{"formula": "ordered Mg0.4Hg0.4Zn0.2S", "sg": "Cm", "xc": "AM05+U", "volume [Å³/atom]": 22.9}